Relaxed structures from a DFT study of interstitial O near the interface of amorphous ZrO2 on amorphous Al2O3

They can include metastable forms and reference structures, such as a clean host or a free molecule. Learned potentials proposed many of the starting structures, and made any amorphous part.

A periodic cell (Al52O159Zr40, charge -1, net moment 1 μB), relaxed in r2SCAN:
251
Lattice="11 0 0 0 11 0 0 0 23.5601" pbc="T T T"
O 0.735 4.505 0.121
Zr 0.012 6.539 0.206
Zr 1.224 9.481 0.292
Zr 4.616 2.148 0.402
O 2.386 0.165 0.462
O 9.642 3.042 0.538
O 3.881 5.338 0.493
Zr 8.136 1.748 0.825
O 6.971 7.003 0.76
O 9.762 8.032 1.044
Zr 7.868 8.959 0.994
Zr 4.629 9.879 0.992
O 8.622 10.873 1.278
O 1.323 7.643 1.446
O 4.322 7.664 1.469
O 0.912 1.901 1.625
O 7.475 4.828 1.591
Zr 5.405 5.684 1.936
O 4.376 0.966 1.969
O 5.008 3.566 2.014
O 6.296 9.912 2.011
O 10.202 5.666 2.092
Zr 0.042 3.743 2.178
O 0.59 9.961 2.223
O 3.196 9.739 2.535
O 7.023 1.566 2.605
Zr 2.111 0.55 2.714
Zr 10.602 8.214 2.911
O 1.687 4.283 3.05
O 8.466 8.959 3.119
Zr 2.961 7.841 3.237
Zr 8.39 5.3 3.358
O 3.948 6.056 3.398
O 6.685 6.598 3.424
Zr 5.248 2.279 3.575
Zr 7.438 10.734 3.605
O 9.58 3.572 3.654
O 1.165 7.085 3.93
O 3.347 1.522 4.093
O 9.149 0.74 4.189
O 7.012 3.886 4.229
O 9.431 6.954 4.322
O 1.048 0.69 4.46
O 6.043 9.487 4.522
Zr 2.778 4.821 4.613
O 4.499 3.784 4.748
Zr 7.489 7.888 4.88
O 10.912 9.033 4.864
Zr 8.39 2.485 5.048
O 6.565 1.35 5.13
O 3.424 8.363 5.113
Zr 10.433 10.846 5.527
O 1.798 3.305 5.636
O 8.439 9.686 5.646
O 7.577 5.962 5.76
Zr 0.134 7.129 5.765
Zr 2.401 1.346 5.976
Zr 5.91 4.689 6.025
O 1.722 5.83 6.091
Zr 4.797 9.378 6.174
O 4.226 0.36 6.28
O 10.088 1.967 6.308
O 10.247 5.38 6.435
O 4.236 5.855 6.46
O 7.779 3.474 6.734
O 6.501 8.236 6.668
O 1.357 10.825 6.792
O 4.934 3.18 7.225
Zr 0.733 4.095 7.208
O 1.065 8.005 7.376
Zr 5.796 1.324 7.516
Zr 8.497 5.314 7.599
Zr 7.879 9.526 7.635
O 9.969 10.407 7.564
O 7.817 0.756 7.669
Zr 2.915 6.83 7.669
O 1.588 2.318 7.932
O 8.975 7.543 7.873
O 6.439 5.236 8.032
O 3.732 8.687 7.971
O 5.855 10.267 7.978
Zr 9.559 1.588 8.273
O 10.02 3.745 8.43
Zr 0.757 9.801 8.433
O 1.587 5.401 8.516
O 3.948 0.936 8.839
Zr 5.114 4.127 9.074
O 6.155 2.321 9.32
O 4.114 6.011 9.434
O 0.005 0.712 9.533
O 8.606 5.593 9.624
O 8.464 9.511 9.639
Zr 4.304 10.018 9.551
Zr 2.254 1.736 9.783
O 3.219 3.612 9.801
O 2.183 10.383 9.841
Zr 9.417 7.51 9.958
O 0.078 8.683 10.041
O 8.955 2.187 10.131
O 5.816 8.489 10.164
O 2.305 7.395 10.268
Zr 2.143 5.332 10.489
O 0.816 3.743 10.65
Zr 9.628 4.08 10.628
O 5.747 10.94 10.745
O 5.617 4.015 11.126
O 10.646 6.094 11.104
Zr 4.501 7.256 11.071
Zr 7.257 9.678 11.233
Zr 5.677 1.868 11.295
Zr 10.133 0.874 11.477
O 3.728 1.584 11.472
O 3.682 9.086 11.475
O 8.406 7.88 11.63
Zr 1.555 8.958 11.563
O 1.282 1.45 11.754
O 8.101 0.477 11.967
O 8.262 4.463 12.161
O 3.254 5.92 12.214
O 6.171 6.582 12.217
O 10.181 2.748 12.287
Al 6.549 4.857 12.294
O 10.898 10.111 12.282
Al 0.885 3.185 12.366
Al 2.734 1.244 12.923
Al 10.78 6.299 12.872
O 1.14 7.472 13.027
O 6.371 2.107 13.159
O 0.677 4.798 13.223
Al 7.54 7.374 13.154
O 6.975 9.13 13.209
O 2.076 10.474 13.358
O 2.218 2.921 13.539
Al 8.038 1.376 13.598
O 9.117 6.347 13.697
Al 2.75 6.608 13.813
O 4.174 0.668 13.928
O 9.776 0.763 13.855
Al 0.281 10.691 14.036
Al 8.432 4.594 14.149
O 6.664 4.737 14.053
O 3.512 8.21 14.166
Al 3.503 10.014 14.42
O 8.638 2.863 14.49
Al 5.544 1.445 14.728
O 4.381 5.945 14.686
O 7.062 0.443 14.813
Al 1.517 4.087 14.838
O 6.766 7.367 14.947
Al 6.859 9.684 14.882
O 0.832 1.211 15.051
Al 10.206 2.141 15.092
Al 4.888 7.602 15.214
Al 5.446 4.733 15.3
O 1.944 5.832 15.26
O 5.156 9.516 15.417
O 10.79 9.665 15.381
O 5.196 3.005 15.533
O 10.819 3.858 15.507
O 8.226 9.18 15.875
O 8.42 5.257 15.99
O 2.912 10.671 15.964
Al 8.205 7.325 16.12
Al 2.168 1.299 16.202
O 2.356 3.169 16.158
O 9.987 7.109 16.38
O 9.61 1.244 16.509
Al 10.227 5.216 16.619
Al 9.292 10.447 16.555
Al 0.052 8.491 16.666
O 5.178 0.874 16.783
O 4.356 7.465 16.899
Al 2.212 6.264 16.995
O 5.871 4.964 17.077
Al 4.352 10.316 17.074
Al 5.465 2.516 17.248
O 1.63 7.96 17.323
Al 7.643 4.708 17.547
O 7.211 2.877 17.552
O 0.675 5.572 17.571
O 7.392 7.206 17.727
Al 8.478 1.68 17.762
O 10.342 9.719 17.808
O 2.456 1.524 17.909
Al 2.506 3.371 17.942
O 8.006 10.995 17.855
O 3.167 5.192 18.046
Al 5.658 7.726 18.035
O 9.536 4.411 18.113
O 5.628 9.493 18.135
O 3.063 10.103 18.425
O 4.373 3.159 18.525
Al 4.871 5.027 18.602
Al 2.145 8.703 18.849
Al 6.986 10.189 19.029
O 1.107 3.584 19.074
Al 0.113 5.11 19.246
O 9.13 2.096 19.317
O 7.606 5.153 19.308
O 5.319 6.621 19.345
Al 2.597 0.547 19.444
Al 10.657 10.397 19.415
Al 8.039 6.995 19.534
O 0.788 0.683 19.706
O 9.779 6.817 19.701
Al 8.799 3.859 19.791
O 7.721 8.812 19.811
O 0.678 9.015 19.831
O 6.677 0.558 20.198
O 3.009 7.934 20.157
O 1.117 6.239 20.253
O 2.666 2.086 20.404
Al 0.897 2.374 20.352
O 5.293 4.425 20.385
Al 3.916 3.252 20.576
Al 0.027 7.587 20.643
O 9.421 10.815 20.561
Al 8.263 1.307 20.709
O 10.269 4.199 20.739
O 3.541 10.75 20.837
Al 2.692 6.331 21.044
O 7.819 3.056 21.058
Al 5.757 6.035 21.109
O 5.571 9.482 21.108
O 7.263 6.946 21.247
Al 5.207 0.322 21.333
Al 3.889 8.985 21.291
O 2.945 4.551 21.362
O 4.993 2.226 21.572
Al 7.087 8.675 21.576
Al 6.346 3.405 21.844
O 4.373 6.906 21.851
O 0.424 2.401 22.088
Al 9.511 10.626 22.33
O 0.132 8.086 22.352
O 8.461 1.027 22.469
O 6.375 5.011 22.547
Al 10.339 3.832 22.573
O 8.464 9.253 22.553
O 2.046 6.401 22.778
O 9.388 5.45 22.935
O 3.192 8.859 23.006
O 0.098 10.93 23.006
O 5.162 0.26 23.133
Al 2.509 4.55 23.141
O 6.136 8.706 23.294
Al 1.283 1.515 23.438
O 2.768 2.773 23.42
O 6.548 2.635 23.491
Al 7.726 5.592 23.518
Al 3.598 7.065 23.49

A periodic cell (Al52O159Zr40), relaxed in r2SCAN:
251
Lattice="11 0 0 0 11 0 0 0 23.5601" pbc="T T T"
O 0.742 4.51 0.116
Zr 0.026 6.537 0.215
Zr 1.226 9.486 0.289
Zr 4.639 2.147 0.405
O 2.402 0.159 0.481
O 9.629 3.088 0.527
O 3.866 5.355 0.516
O 6.85 7.151 0.582
Zr 8.151 1.78 0.8
Zr 7.972 9.073 1.031
O 9.747 8.014 1.066
Zr 4.559 9.919 1.07
O 8.714 10.911 1.232
O 1.327 7.66 1.447
O 7.461 5.064 1.492
O 4.314 7.687 1.495
O 0.903 1.913 1.613
O 6.313 9.921 1.949
O 4.366 0.971 1.987
O 5.018 3.576 2.006
Zr 5.359 5.669 1.965
O 10.226 5.679 2.081
Zr 0.052 3.76 2.179
O 0.579 9.975 2.211
O 7.008 1.564 2.556
O 3.185 9.767 2.609
Zr 2.078 0.58 2.738
Zr 10.621 8.228 2.929
O 1.689 4.298 3.061
O 8.484 9.028 3.124
Zr 8.384 5.354 3.309
Zr 2.962 7.846 3.283
O 3.946 6.059 3.432
O 6.689 6.675 3.367
Zr 5.234 2.285 3.584
O 9.562 3.605 3.618
Zr 7.402 10.774 3.639
O 1.158 7.108 3.946
O 3.324 1.546 4.101
O 9.126 0.77 4.176
O 7.002 3.934 4.17
O 9.41 6.972 4.299
O 1.017 0.716 4.462
O 6.009 9.511 4.505
Zr 2.763 4.82 4.649
O 4.493 3.787 4.749
Zr 7.471 7.914 4.869
O 10.889 9.046 4.872
Zr 8.39 2.532 5.022
O 6.562 1.375 5.081
O 3.416 8.349 5.149
Zr 10.401 10.867 5.529
O 1.776 3.314 5.646
O 8.405 9.728 5.635
O 7.54 5.997 5.738
Zr 0.109 7.144 5.794
Zr 2.384 1.356 5.997
Zr 5.898 4.703 6.023
O 1.696 5.846 6.102
Zr 4.784 9.395 6.197
O 4.215 0.379 6.282
O 10.057 1.982 6.3
O 10.225 5.382 6.421
O 4.207 5.843 6.464
O 7.754 3.51 6.695
O 6.49 8.26 6.657
O 1.334 10.832 6.783
O 4.924 3.192 7.23
Zr 0.712 4.106 7.223
O 1.049 8.02 7.384
Zr 5.765 1.337 7.558
Zr 8.477 5.346 7.591
Zr 7.863 9.549 7.637
O 9.945 10.425 7.561
O 7.789 0.775 7.677
Zr 2.898 6.843 7.68
O 8.979 7.55 7.846
O 1.575 2.322 7.932
O 6.426 5.254 8.024
O 3.719 8.7 7.978
O 5.838 10.271 7.984
Zr 9.54 1.598 8.275
O 9.996 3.752 8.424
Zr 0.74 9.823 8.443
O 1.568 5.411 8.524
O 3.941 0.946 8.846
Zr 5.101 4.147 9.079
O 6.144 2.341 9.332
O 4.102 6.023 9.436
O 10.992 0.718 9.529
O 8.6 5.606 9.615
O 8.449 9.505 9.63
Zr 4.291 10.024 9.569
Zr 2.239 1.751 9.796
O 3.208 3.622 9.802
O 2.172 10.396 9.843
Zr 9.411 7.515 9.955
O 0.068 8.691 10.036
O 8.943 2.192 10.132
O 5.802 8.498 10.169
O 2.293 7.4 10.268
Zr 2.125 5.34 10.5
O 0.809 3.734 10.644
Zr 9.616 4.085 10.628
O 5.746 10.954 10.742
O 5.598 4.024 11.133
O 10.643 6.095 11.101
Zr 4.493 7.26 11.078
Zr 7.249 9.681 11.236
Zr 5.658 1.879 11.305
Zr 10.126 0.875 11.482
O 3.711 1.584 11.475
O 3.671 9.092 11.479
O 8.405 7.884 11.627
Zr 1.545 8.958 11.569
O 1.271 1.448 11.76
O 8.103 0.47 11.97
O 8.252 4.466 12.156
O 3.248 5.922 12.215
O 6.166 6.586 12.217
O 10.172 2.753 12.286
Al 6.538 4.861 12.297
O 10.894 10.108 12.28
Al 0.877 3.186 12.367
Al 2.725 1.238 12.931
Al 10.776 6.299 12.872
O 1.136 7.472 13.031
O 6.369 2.1 13.16
O 0.679 4.8 13.217
Al 7.538 7.374 13.15
O 6.966 9.128 13.207
O 2.074 10.466 13.359
O 2.213 2.918 13.539
Al 8.037 1.37 13.601
O 9.112 6.345 13.696
Al 2.746 6.603 13.817
O 4.172 0.658 13.927
O 9.781 0.76 13.852
Al 0.283 10.685 14.034
Al 8.428 4.586 14.143
O 6.66 4.727 14.054
O 3.516 8.203 14.169
Al 3.502 10.005 14.421
O 8.639 2.857 14.491
Al 5.544 1.432 14.726
O 4.378 5.933 14.689
O 7.063 0.434 14.815
Al 1.522 4.077 14.839
O 6.77 7.359 14.942
Al 6.863 9.674 14.884
O 0.839 1.201 15.05
Al 10.212 2.134 15.086
Al 4.894 7.589 15.214
Al 5.439 4.716 15.298
O 1.943 5.821 15.263
O 5.162 9.504 15.431
O 10.797 9.654 15.381
O 5.193 2.988 15.538
O 10.826 3.846 15.502
O 8.238 9.165 15.867
O 8.427 5.245 15.984
O 2.917 10.66 15.967
Al 8.219 7.308 16.103
Al 2.168 1.285 16.21
O 2.358 3.157 16.165
O 10.002 7.09 16.376
O 9.62 1.226 16.5
Al 9.317 10.427 16.538
Al 10.237 5.2 16.615
Al 0.067 8.472 16.662
O 5.185 0.853 16.797
O 4.373 7.448 16.904
Al 2.215 6.244 16.998
O 5.875 4.947 17.076
Al 4.358 10.296 17.076
Al 5.465 2.495 17.25
O 1.639 7.937 17.328
O 7.215 2.853 17.549
Al 7.647 4.678 17.526
O 0.684 5.543 17.579
Al 8.487 1.659 17.747
O 7.408 7.194 17.714
O 10.356 9.699 17.806
O 8.023 10.972 17.848
O 2.459 1.51 17.921
Al 2.511 3.358 17.944
Al 5.678 7.712 18.029
O 9.543 4.383 18.104
O 3.176 5.184 18.056
O 5.627 9.476 18.167
O 3.065 10.081 18.422
O 4.374 3.14 18.531
Al 4.881 5.013 18.599
Al 2.159 8.679 18.852
Al 7.012 10.164 19.012
O 1.132 3.567 19.103
O 9.139 2.069 19.305
Al 0.123 5.088 19.253
O 7.611 5.132 19.286
Al 2.628 0.517 19.449
O 5.353 6.615 19.355
Al 10.678 10.376 19.408
Al 8.055 6.944 19.503
O 0.813 0.651 19.726
O 9.79 6.808 19.695
Al 8.803 3.833 19.768
O 7.695 8.756 19.808
O 0.694 8.993 19.835
O 6.685 0.49 20.219
O 3.03 7.915 20.164
O 1.12 6.221 20.269
O 2.688 2.04 20.436
Al 0.926 2.34 20.361
O 5.294 4.41 20.373
O 9.423 10.787 20.541
Al 3.924 3.226 20.573
Al 0.034 7.573 20.648
Al 8.262 1.29 20.688
O 10.253 4.194 20.734
O 3.622 10.697 20.817
O 7.797 3.038 21.019
Al 2.698 6.316 21.047
Al 5.75 6.024 21.095
O 7.329 6.868 21.287
Al 3.932 8.938 21.314
O 5.627 9.426 21.349
Al 5.245 0.281 21.382
O 2.964 4.538 21.373
O 5.006 2.2 21.584
Al 7.178 8.614 21.555
Al 6.341 3.397 21.824
O 4.38 6.909 21.866
O 0.442 2.411 22.091
Al 9.541 10.651 22.309
O 8.492 1.051 22.448
O 0.128 8.094 22.362
O 6.327 5.001 22.533
Al 10.349 3.845 22.557
O 8.47 9.29 22.558
O 2.051 6.406 22.778
O 9.404 5.486 22.903
O 3.22 8.869 23.038
O 0.128 10.943 22.984
Al 2.516 4.545 23.143
O 5.182 0.247 23.189
Al 1.303 1.52 23.436
O 2.788 2.772 23.434
Al 7.712 5.683 23.358
O 6.306 8.288 23.358
O 6.565 2.656 23.484
Al 3.583 7.075 23.511

A periodic cell (Al52O159Zr40, charge -2), relaxed in r2SCAN:
251
Lattice="11 0 0 0 11 0 0 0 23.5601" pbc="T T T"
O 0.73 4.464 0.143
Zr 0.002 6.557 0.142
Al 3.313 7.067 0.06
Zr 4.571 2.058 0.37
Zr 1.211 9.437 0.352
O 2.365 0.158 0.541
O 9.636 3.045 0.537
O 3.722 5.311 0.519
Zr 8.137 1.759 0.846
Zr 4.818 9.74 0.946
O 8.044 6.972 1.03
O 10.291 8.412 0.996
Zr 7.985 8.979 0.961
O 1.763 7.497 1.249
O 8.749 10.946 1.306
O 4.442 7.572 1.43
O 7.302 4.702 1.506
O 0.926 1.893 1.676
Zr 5.244 5.558 1.933
O 4.434 0.953 1.991
O 4.882 3.53 2.001
O 10.282 5.794 2.039
O 6.441 9.966 2.009
Zr 0.097 3.753 2.149
O 0.898 9.8 2.414
O 3.445 9.714 2.56
Zr 2.228 0.491 2.715
O 7.074 1.605 2.667
Zr 10.559 8.224 3
O 1.673 4.29 3.12
Zr 8.355 5.406 3.061
O 8.557 8.976 3.119
Zr 2.959 7.87 3.18
O 3.906 6.052 3.407
O 6.651 6.605 3.387
O 9.543 3.674 3.53
Zr 5.255 2.268 3.567
Zr 7.492 10.747 3.643
O 1.134 7.128 3.915
O 3.394 1.499 4.121
O 9.185 0.815 4.187
O 7.013 3.982 4.188
O 9.389 6.945 4.338
O 1.095 0.696 4.476
O 6.04 9.494 4.494
O 4.51 3.79 4.733
Zr 2.788 4.837 4.664
Zr 7.455 7.869 4.853
O 10.866 9.053 4.936
Zr 8.394 2.594 4.963
O 3.411 8.345 5.117
O 6.576 1.409 5.161
Zr 10.454 10.913 5.518
O 8.394 9.759 5.607
O 1.83 3.31 5.68
Zr 0.107 7.132 5.78
O 7.479 6.05 5.857
Zr 2.423 1.352 5.986
Zr 5.92 4.683 6.01
O 1.687 5.842 6.099
Zr 4.783 9.374 6.146
O 4.239 0.355 6.28
O 10.09 2.043 6.302
O 10.216 5.389 6.446
O 4.204 5.831 6.46
O 7.759 3.523 6.683
O 6.494 8.285 6.66
O 1.369 10.849 6.82
O 4.905 3.17 7.216
Zr 0.695 4.098 7.207
O 1.052 8.011 7.387
Zr 5.808 1.333 7.482
O 9.965 10.441 7.543
Zr 8.458 5.36 7.601
Zr 7.874 9.563 7.607
O 7.822 0.782 7.685
Zr 2.901 6.835 7.663
O 8.983 7.574 7.861
O 1.523 2.331 7.963
O 3.734 8.686 7.97
O 5.853 10.291 7.987
O 6.417 5.21 8.067
Zr 9.564 1.615 8.264
O 9.985 3.768 8.444
Zr 0.735 9.808 8.427
O 1.562 5.404 8.516
O 3.91 0.944 8.825
Zr 5.078 4.109 9.065
O 6.132 2.316 9.315
O 4.087 6.009 9.428
O 10.983 0.707 9.542
Zr 4.292 10.031 9.532
O 8.589 5.626 9.629
O 8.449 9.523 9.63
Zr 2.23 1.735 9.779
O 3.182 3.616 9.816
O 2.166 10.381 9.84
Zr 9.404 7.531 9.954
O 0.066 8.695 10.045
O 8.944 2.195 10.13
O 5.806 8.492 10.16
O 2.289 7.402 10.269
Zr 2.114 5.34 10.486
Zr 9.607 4.093 10.621
O 0.782 3.755 10.652
O 5.724 10.942 10.748
O 5.594 4.015 11.124
O 10.636 6.108 11.1
Zr 4.484 7.259 11.055
Zr 7.239 9.682 11.222
Zr 5.669 1.87 11.294
Zr 10.113 0.882 11.474
O 3.719 1.587 11.47
O 3.671 9.09 11.469
O 8.395 7.894 11.63
Zr 1.546 8.969 11.556
O 1.266 1.459 11.753
O 8.08 0.487 11.965
O 8.238 4.465 12.157
O 3.246 5.928 12.212
O 6.157 6.588 12.212
O 10.161 2.754 12.29
Al 6.524 4.861 12.291
O 10.885 10.12 12.283
Al 0.864 3.192 12.363
Al 2.724 1.252 12.917
Al 10.772 6.308 12.866
O 1.131 7.48 13.026
Al 7.526 7.38 13.149
O 6.354 2.115 13.164
O 0.667 4.807 13.214
O 6.959 9.136 13.204
O 2.067 10.483 13.353
O 2.2 2.925 13.535
Al 8.02 1.383 13.597
O 9.107 6.348 13.688
Al 2.744 6.617 13.807
O 4.162 0.677 13.927
O 9.76 0.766 13.858
Al 0.268 10.696 14.033
Al 8.417 4.598 14.138
O 6.649 4.745 14.051
O 3.503 8.219 14.169
Al 3.493 10.021 14.414
O 8.62 2.867 14.491
Al 5.529 1.45 14.738
O 4.378 5.958 14.693
O 7.05 0.446 14.81
Al 1.506 4.091 14.832
O 6.758 7.375 14.946
Al 6.85 9.688 14.876
O 0.818 1.211 15.058
Al 10.189 2.142 15.092
O 1.945 5.83 15.246
Al 4.879 7.613 15.223
Al 5.44 4.747 15.309
O 5.149 9.523 15.417
O 10.783 9.661 15.373
O 5.176 3.02 15.535
O 10.804 3.857 15.486
O 8.217 9.186 15.87
O 8.406 5.263 15.984
O 2.906 10.675 15.956
Al 8.187 7.335 16.134
Al 2.164 1.301 16.198
O 2.346 3.169 16.152
O 9.972 7.111 16.38
O 9.594 1.248 16.514
Al 10.212 5.217 16.6
Al 9.275 10.45 16.559
Al 0.043 8.491 16.661
O 5.174 0.885 16.762
O 4.352 7.477 16.909
Al 2.213 6.255 16.987
O 5.871 4.971 17.086
Al 4.35 10.322 17.071
Al 5.459 2.525 17.246
O 1.621 7.949 17.307
O 7.202 2.875 17.522
Al 7.646 4.697 17.542
O 0.677 5.542 17.526
O 7.372 7.224 17.737
Al 8.455 1.676 17.767
O 10.33 9.721 17.799
O 2.51 1.524 17.896
Al 2.524 3.369 17.934
O 7.994 10.99 17.861
O 3.187 5.183 18.029
O 9.533 4.402 18.096
Al 5.643 7.741 18.061
O 5.628 9.509 18.137
O 3.056 10.097 18.402
O 4.407 3.171 18.561
Al 4.894 5.039 18.631
Al 2.15 8.693 18.833
O 1.118 3.555 19.036
Al 6.989 10.177 19.054
Al 0.119 5.069 19.198
O 9.06 2.12 19.325
O 7.597 5.147 19.293
Al 2.602 0.534 19.439
O 5.309 6.632 19.375
Al 10.656 10.399 19.408
Al 8.014 7.001 19.558
O 0.789 0.691 19.667
O 9.756 6.787 19.676
Al 8.788 3.874 19.811
O 7.73 8.813 19.84
O 0.674 9.01 19.792
O 1.139 6.233 20.128
O 3.013 7.921 20.133
O 6.67 0.55 20.209
Al 0.906 2.376 20.348
O 2.675 2.072 20.391
O 5.315 4.448 20.457
Al 3.942 3.227 20.559
Al 0.033 7.555 20.57
O 9.434 10.863 20.552
Al 8.235 1.331 20.734
O 10.312 4.15 20.7
O 3.53 10.72 20.823
Al 2.682 6.309 21.003
O 7.822 3.103 21.122
O 5.559 9.442 21.103
Al 5.704 6.083 21.194
Al 5.192 0.282 21.318
O 2.938 4.516 21.307
O 7.242 6.953 21.269
Al 3.88 8.933 21.318
O 5.01 2.212 21.559
Al 7.082 8.688 21.658
Al 6.328 3.456 21.9
O 4.285 6.906 21.915
O 0.424 2.372 22.087
O 0.126 8.03 22.261
Al 9.548 10.659 22.319
O 8.45 1.026 22.481
O 8.555 9.253 22.524
Al 10.352 3.795 22.559
O 6.361 5.092 22.648
O 1.931 6.3 22.653
O 9.447 5.383 22.86
O 3.147 8.862 23.008
O 0.132 10.93 23.015
O 5.125 0.214 23.109
Al 2.46 4.494 23.078
O 2.74 2.723 23.377
O 6.286 8.703 23.379
Al 1.258 1.476 23.47
O 6.489 2.609 23.511
Al 7.818 5.596 23.549
